Within HSE06 ΔSCF on r2SCAN+rVV10 geometries, a surface Al atom (bonded to 3 O, and to Cl of the adsorbate; 0.5 Å above the adsorbate-free surface's top heavy atom) beside reacted Cl2 (split into Cl (on O) and Cl (on Al)) on clean α-Al2O3(0001) surface (adsorption density 0.73 nm⁻²) (remark: its lab check passed, but had no case like this; other products may be lower) is found to have a XPS chemical shift of Al 2p3/2 from the substrate component of -0.87 eV.
Within r2SCAN ΔSCF on r2SCAN+rVV10 geometries, a surface Al atom (bonded to 8 Ni and 6 Al; 2.1 Å below the surface's top heavy atom; one of 8 alike) of pristine NiAl(110) (remark: its lab check passed, but had no case like this) is found to have a XPS chemical shift of Al 2p3/2 from the substrate component of -0.15 eV, an Al 2p3/2 initial-state shift vs. the substrate line of -0.13 eV and an Al 2p3/2 core-level shift from the substrate line (final-state part only) of -0.02 eV.